silicon (111) surface with one CH3 bonded to every outermost atom; r²SCAN ΔSCF on r²SCAN+rVV10 geometries; core-level Si 2p3/2 binding energy (interior line, about 5 Å deep, from the vacuum level, calibrated to one measured line): 103.05 eV
Pt, Zr_Pt center; PBEsol (remark: this method missed its lab check); change in formation energy at a hydrostatic volume change of -1.5%: 109 meV; change in formation energy at a hydrostatic volume change of +1.5%: -106 meV; change in formation energy at -2% biaxial strain in the (111) plane: 171 meV; change in formation energy at +2% biaxial strain in the (111) plane: -51 meV; change in formation energy at -1% strain under uniaxial stress along [100]: 14 meV; change in formation energy at +1% strain under uniaxial stress along [100]: -12 meV
amorphous HfO2 with 6.7 OH per nm², reaction O-H* + Hf(NMe2)4 → O-Hf(NMe2)3* + HNMe2 (Hf(NMe2)4 = tetrakis(dimethylamido)hafnium) at a full inhibitor layer of butanethiol (bound by BuSH + OH* → C4H9S* + H2O; 3.3 per nm²), less one molecule per cell,, 1.19 nm² cell, gas at 10 Pa; transition-state theory on HSE06-D3(BJ)//r²SCAN+rVV10 (remark: not checked against measurements; an unconfirmed saddle; one patch of a glass that a learned potential made; the separated products may be too high; with estimated vibrations); log10 of the net rate per site in s⁻¹, ignoring competing reactions (150 °C): 4.1; log10 of the net rate per site in s⁻¹, ignoring competing reactions (250 °C): 3.9; log10 of the net rate per site in s⁻¹, ignoring competing reactions (350 °C): 2.7
gas-phase dissociative ionization e⁻ + CoCl2(NMe3) → CoCl2⁺ + NMe3 + 2 e⁻; ωB97M-V//ωB97X-D3(BJ) (remark: not checked against measurements); thermochemical threshold energy at 0 K: 12.12 eV